First-principles data

Within MACE-MPA-0 (machine-learned potential), C4Si3W [Amm2] is found to have a lowest Γ-point phonon frequency excluding acoustic modes (imaginary reported as negative) of 145.4 cm^-1.
Within DFT-HSE06, HfO4Si [I41/amd] (under biaxial strain of +1% in the (110) plane) is found to have a lowest Γ-point phonon frequency excluding acoustic modes (imaginary reported as negative) of 148.0 cm^-1.
RhVZn [P4/nmm] (under biaxial strain of -1% in the (001) plane) was studied in DFT-HSE06, where its lowest Γ-point phonon frequency excluding acoustic modes (imaginary reported as negative) equals 89.10 cm^-1.
Pt3Se4Te2 [P3m1] (+1.6% [11-20] uniaxial strain, lateral dimensions fixed) was studied in r²SCAN+D3(BJ), where its lowest Γ-point phonon frequency excluding acoustic modes (imaginary reported as negative) equals 27.91 cm^-1.
Within DFT-HSE06, CuIr2Y2 [Immm] (-3% [010] uniaxial strain) is found to have a lowest Γ-point phonon frequency excluding acoustic modes (imaginary reported as negative) of 88.10 cm^-1.
Within DFT-PBEsol, Ni5GeAl [P4/mmm] is found to have a lowest Γ-point phonon frequency excluding acoustic modes (imaginary reported as negative) of 138.1 cm^-1.
ILi [P-3m1] (+1% [1-100] uniaxial strain) was studied in rVV10, where its lowest Γ-point phonon frequency excluding acoustic modes (imaginary reported as negative) equals 45.13 cm^-1.
HfP2V3 [I4mm] was studied in DFT-HSE06, where its lowest Γ-point phonon frequency excluding acoustic modes (imaginary reported as negative) equals 119.1 cm^-1.
NaAsSe2 [R3m] was studied in DFT-PBEsol, where its lowest Γ-point phonon frequency excluding acoustic modes (imaginary reported as negative) equals 89.28 cm^-1, its direction-averaged optical dielectric constant equals 14.45 and its polarization-averaged long-wavelength refractive index equals 3.801.
Within r²SCAN+D3(BJ), AcScTeO6 [P312] is found to have a lowest Γ-point phonon frequency excluding acoustic modes (imaginary reported as negative) of 90.70 cm^-1, a direction-averaged optical dielectric constant of 3.613, a polarization-averaged long-wavelength refractive index of 1.901 and a Δn (ne − no) of -0.097.
antifluorite Li2Te [Fm-3m] (under biaxial strain of -0.5% in the (001) plane) was studied in LC-ωPBE, where its lowest Γ-point phonon frequency excluding acoustic modes (imaginary reported as negative) equals 272.0 cm^-1.
Within DFT-HSE06, AuZn5 [P-62m] (under biaxial strain of -1.5% in the (0001) plane) is found to have a lowest Γ-point phonon frequency excluding acoustic modes (imaginary reported as negative) of 82.16 cm^-1.
Within DFT-r2SCAN, Heusler Co2GeTi (+2% biaxial strain parallel to (110), zero out-of-plane strain) is found to have a lowest Γ-point phonon frequency excluding acoustic modes (imaginary reported as negative) of 191.2 cm^-1.
Within r²SCAN+D4, CuInSiS4 [I-4] (+0.5% biaxial strain in the (001) plane) is found to have a lowest Γ-point phonon frequency excluding acoustic modes (imaginary reported as negative) of 85.13 cm^-1, a direction-averaged optical dielectric constant of 6.242 and a polarization-averaged long-wavelength refractive index of 2.498.
Within DFT-PBEsol, Ba2SSe [R3m] is found to have a lowest Γ-point phonon frequency excluding acoustic modes (imaginary reported as negative) of 68.44 cm^-1, an average lattice thermal conductivity at 300 K of 3.127 W m⁻¹ K⁻¹, an in-plane (⊥ c) lattice thermal conductivity at 300 K of 3.136 W m⁻¹ K⁻¹, a κL,c(300 K) of 3.108 W m⁻¹ K⁻¹ and a mean phonon thermal conductivity κph at 300 K, excluding phonon-isotope scattering of 3.151 W m⁻¹ K⁻¹.
AlAsGa4Sb4 [I-4m2] was studied in MACE-MPA-0 (machine-learned potential), where its lowest Γ-point phonon frequency excluding acoustic modes (imaginary reported as negative) equals 46.78 cm^-1.